First-principles data

crystal  space group  case  functional  E_vac − E_CBM [eV]
Y₂ScInN₄  C2/m  (0 1 0) facet, 6.7 Å film  HSE03  2.4